Janus SnSSe, atomically thin sheet, thickness of 4 layers / PBE+D3 / reciprocal of the direction-averaged inverse hole effective mass 0.400 mₑ
calcium zirconium trioxide (CaZrO3) (P3m1), (11-20) slab, 3.5 Å thick / MACE-MPA-0 (machine-learned potential) / surface energy σ 0.80 J/m^2
Ga4P3N (P-43m), neutral F interstitial, 32-atom cell, from the pure elements / WC (remark: doubtful: it includes the strain energy of another functional's geometry) / E_form -1.65 eV
beta-strontium disilicide, (1 0 0) slab, 4.4 Å thick / r²SCAN / work function φ 2.81 eV
Al3InGa2As6 (P1) / PBEsol / average electron effective mass 0.06 mₑ
TiNbGe4 (F222) / r²SCAN / D(E) averaged from about 0.2 eV below to about 0.2 eV above EF 0.314 states/eV per atom
PtFe3, (111) film, about 8 Å thick, with Au for the outermost Pt / PBEsol / work function φ 5.05 eV
K2AlInTe4 (I-42m) / PBEsol / reciprocal of the direction-averaged inverse hole effective mass 0.593 mₑ / G_VRH 12.49 GPa / VRH Young's modulus 31.11 GPa / maximum phonon frequency at Γ (simulation cell) 298.1 cm⁻¹ / mixing energy relative to KInTe2 and KAlTe2 in the I4/mcm structure 2.552 meV atom⁻¹ / Poisson's ratio (Voigt–Reuss–Hill average) 0.245
SrPtIn2 (Cmcm), (0 0 1) slab, 4.0 Å thick / PBE (remark: doubtful) / D(E) averaged from about 0.2 eV below to about 0.2 eV above EF 1.115 states/eV per atom
GeSb4Te4 (P-3m1), neutral Sb vacancy (3-fold site), 36-atom cell, from the pure elements / PBE (remark: doubtful) / E_form 1.46 eV
Zn2Mn3O8 (P63mc) / PBE / largest local magnetic moment (spin contribution) 2.765 μ_B
Fe2PtCo (Pmmm), (1 1 0) slab, 6.3 Å thick / PBEsol / theoretical band gap Eg 0.00 eV